DFT results

| Crystal | Space group | System | Method | Remark | Quadrupole coupling eQVzz/h of ⁴⁷Ti [MHz] |
|---|---|---|---|---|---|
| anatase TiO2 | I4_1/amd, No. 141 | Ti-site Cr, charge +1, spin 1/2, about Cs symmetry, nucleus: Ti with 6 O at 1.87 to 2.02 Å, 3.0 Å from the atom with the most spin, mean of 2 alike | PBEsol on HSE06 geometries | not checked against measurements | 10.9 |